Crystal & Symmetry & System & Method & Remark & Result \\
\hline
Fe$_{13}$In$_2$Ga & Amm2, no. 38 & - & BEEF-vdW & doubtful: it includes the strain energy of another functional's geometry & enthalpy of formation 0.1 eV/atom \\
Ca$_6$SbP$_5$ & P31m, no. 157 & - & LDA & - & ΔE$_{mix}$ vs. P-62m CaP and P-62m CaSb 38.93 meV/atom \\
MgZr$_3$N & Pm-3m, no. 221 & P at the N position, sublattice concentration 1/8 & r2SCAN & - & density of electronic states g(E) within roughly 0.4 eV on either side of the Fermi level 0.558 states/eV per atom \\
In$_5$N$_3$P$_2$ (11-20) & R3m, no. 160 & t$_{film}$ = 3.7 Å & r2SCAN+D3(BJ)-ATM & - & E$_{surf}$ 0.7 J/m^2 \\
YZr$_3$Al$_8$ & P3m1, no. 156 & Na at the Zr position (next to 12 Al, 3 Y and 1 Zr), sublattice concentration 1/9 & HSE06 & doubtful: it includes the strain energy of another functional's geometry & energy of substitution 1.5 eV \\
Li2MgSi & F-43m & Pb substituting for Li (next to 4 Li and 4 Si), 1 in 32 & r2SCAN & - & computed energy gap between occupied and unoccupied states 0.000 eV; computed maximum bandgap in the neighbourhood of the Fermi energy 0.251 eV \\
Ti$_4$RhBi$_2$ & C2/c, no. 15 & - & TM & doubtful: the average over energy may be far from the value at the Fermi level itself, and can even change the other way & density of electronic states g(E) within roughly 0.4 eV on either side of the Fermi level 1.023 states/eV per atom \\
Mg$_6$In$_2$Ga & P-62m, no. 189 & - & PBEsol & - & volume per atom 22 A^3/atom \\
MnRhNiAl (110) & F-43m, no. 216 & t$_{film}$ = 6.2 Å & PET-OMat-S (machine-learned potential) & - & E$_{surf}$ 1.8 J/m^2 \\
RuAuZn2 & P4/mmm & neutral Ru-on-Au antisite, 32-atom cell, from the pure elements & PBEsol & - & formation energy 1.9 eV \\
Al2YBiO6 & Cm & - & MS1 & - & m$_h$* (harmonic average over directions) 1.532 mₑ \\
Mg4Zn3 & P6/mmm & Cd substituting for Mg (14-fold site), 1 in 24 & HSE03 & - & density of electronic states g(E) within roughly 0.4 eV on either side of the Fermi level 0.283 states/eV per atom \\
Hf$_{12}$ZrAl$_3$ & P4/mmm, no. 123 & neutral Hf vacancy defect (site 4 of 5), 32-atom simulation cell, with respect to the elemental phases & PBEsol & - & formation energy 2.3 eV \\
TaNb$_4$Si$_3$ & C2/c, no. 15 & Ga at the Si position (next to 8 Nb and 2 Si), sublattice concentration 1/12 & PBEsol & - & energy of substitution 0.9 eV \\
CaRh2Al2 & P4/mbm & (100) surface, 7.4 Å film & HSE06 & - & computed band-gap energy 0.0 eV \\
Co$_5$Ge$_3$ (10-11) & P6$_3$/mcm, no. 193 & t$_{film}$ = 9.3 Å & PBEsol & - & magnetic moment 0.5 μB per atom \\
GaAl$_4$P$_4$As (100) & Imm2, no. 44 & t$_{film}$ = 5.8 Å & PBEsol & - & IP 5.5 eV \\
YIn7 & Fm-3m & - & HSE06 & - & density of electronic states g(E) within roughly 0.4 eV on either side of the Fermi level 0.425 states/eV per atom \\
CrIr3 & P63/mmc & - & LDA & - & density of electronic states g(E) within roughly 0.4 eV on either side of the Fermi level 0.870 states/eV per atom; DOS spin polarization near E$_F$ 14.51 %; largest atomic spin magnetic moment 0.515 μB \\
NiCu$_6$Zn & P4/mmm, no. 123 & Ag at the Cu position (site 1 of 2), sublattice concentration 1/24 & HSE06 & - & energy of substitution 0.4 eV \\
IrSiTe & P21/c & (001) surface, 14.5 Å film & LAK & - & electron work function 4.5 eV \\
Hf$_5$Fe$_4$Al (101) & P4/mmm, no. 123 & t$_{film}$ = 12.2 Å & HSE06 & - & computed band-gap energy 0.0 eV \\
V3InC2 & P63/mmc & - & r2SCAN & - & cell length a 2.976 Å; unit cell dimension c 18.39 Å \\
RhAg$_8$ (001) & I4/mmm, no. 139 & t$_{film}$ = 6.1 Å & N12 & doubtful & density of electronic states g(E) within roughly 0.2 eV on either side of the Fermi level 0.355 states/eV per atom \\
Fe$_2$Pd$_8$Al (100) & C2/m, no. 12 & t$_{film}$ = 6.6 Å & PBEsol+SOC & doubtful: it includes the strain energy of another functional's geometry & E$_{surf}$ 2.1 J/m^2 \\
In$_5$Ga$_2$P$_5$As$_2$ & Cm, no. 8 & neutral Ga on the In site (site 3 of 5), cell size N$_{atoms}$ = 42 & HSE06 & - & computed maximum bandgap in the neighbourhood of the Fermi energy 0.908 eV; computed energy gap between occupied and unoccupied states 0.908 eV \\
MnPdO$_4$ & - & Cl at the O position (next to 2 Mn and 1 Pd) in a sheet, sublattice concentration 1/24 & r2SCAN & not the ground state; doubtful & EA 6.3 eV \\
Co3PtAl4 & R3 & - & PBEsol+SOC & - & density of electronic states g(E) within roughly 0.4 eV on either side of the Fermi level 0.807 states/eV per atom; largest atomic spin magnetic moment 0.295 μB; largest magnitude of the atomic orbital moment μ$_L$ 0.014 μB \\
Al$_2$Cu & P2$_1$/m, no. 11 & - & r2SCAN & - & density of electronic states g(E) within roughly 0.2 eV on either side of the Fermi level 0.280 states/eV per atom \\
Ba2IrZn6 & P-3m1 & - & r2SCAN & - & volume per atom 23 A^3/atom \\
GeBi$_2$Te$_4$ & R-3m, no. 166 & Re at the Bi position, sublattice concentration 1/8 & rVV10 & doubtful & total magnetic moment per cell 0.368 μB; largest atomic spin magnetic moment 0.232 μB \\
L11 AuCu & - & Ni at the Au position, sublattice concentration 1/16 & r2SCAN & - & cell length a 2.832 Å; unit cell dimension c 12.61 Å; average bond length at the dopant site (12 nearest neighbors) 2.669 Å; ΔV$_{atom}$/V$_{atom}$ -1.558 % \\